Task: estimate the TM result for trigonal Zr3S3Se2Te (#156) (+1.6% equibiaxial strain in (0001), other strain components zero).
Answer: theoretical band-gap energy 0.0 eV

Q: What does HSE06 hybrid DFT give for monoclinic Ge4SeTe3 (#8)?
A: The theoretical band-gap energy is 0.6 eV.

Q: What does DFT-LDA give for tetragonal Ti2CrIr2NiAl2 (#115)?
A: The net spin moment is 0.1 μB/atom.

Q: What does HSE06 hybrid DFT give for Mg4ZrAg5 (P4/mmm)?
A: The theoretical band-gap energy is 0.0 eV.

Q: What does HSE06 hybrid DFT give for tetragonal SrCa2NP (#123)?
A: The theoretical direct gap Eg,dir is 1.172 eV.

Q: What does HSE06 hybrid DFT give for orthorhombic SrCuMn2F8 (#65) (remark: doubtful)?
A: The theoretical band-gap energy is 2.6 eV.

Task: estimate the DFT-LDA result for M-YNbO4.
Answer: electron effective mass 1.21 m_e

Q: What does vdW-DF give for hexagonal Co4RhNi (#187)?
A: The density of states within about 0.2 eV of the Fermi energy is 0.973 states/eV per atom, the spin polarization near EF is -29.79 % and the maximum spin magnetic moment on a single atom is 1.679 μB.

Task: estimate the HLE17 result for trigonal Rb2SnPbAsBi (#156) (P3m1 ordered phase, 0% dissimilar pairs).
Answer: theoretical band-gap energy 0.5 eV

Q: What does r2SCAN meta-GGA give for NbW4Mo2 (Cm) (+3% biaxial strain in the (001) plane, other dimensions held)?
A: The average nearest-neighbor distance ⟨dNN⟩ is 2.754 Å, the shortest bond length from W to its first coordination sphere is 2.754 Å and the distance from W to its farthest first-shell neighbor is 3.324 Å.

Q: What does DFT (PBE) give for orthorhombic Pr2Co3Ga9 (#63)?
A: The average volume per atom is 17 Å3/atom.

Task: estimate the r2SCAN meta-GGA result for trigonal Rh4NiCu (#156).
Answer: calculated density 11.21 g/cm^3, average nearest-neighbor distance ⟨dNN⟩ 2.600 Å, lattice parameter a 2.671 Å, c lattice constant 12.79 Å and mean Rh-site bond distance (CN = 12) 2.660 Å